crystal, symmetry, functional, remark, result
CsVCl6, F-43m, HSE, -, calculated Eg^dir 2.165 eV; relative energy E_rel (reference: R-3m structure) -11.04 meV atom⁻¹
orthorhombic MnSr3N3, #63, GGA-PBEsol, -, mean atomic volume 17 Å³/atom
monoclinic Bi4MgSrO8, #8, rev-vdW-DF2, -, formation enthalpy -1.8 eV atom⁻¹
tetragonal MoTa2Ti, #123, GGA-PBEsol, without LO-TO splitting, highest phonon wavenumber at q = 0 (without LO–TO splitting) 249 cm⁻¹